formula  symmetry  system  functional  remark  result
zinc silicate phase III  -  (210) face, O termination above Zn and O, from the bulk band edges  HSE  -  valence band maximum below the vacuum level 8.58 eV
Lu2O3  Ia-3  interstitial Lu  r2SCAN with HSE06 band edges  further charges may be stable  emission linewidth at 300 K for hole capture by the +2 charge state 0.59 eV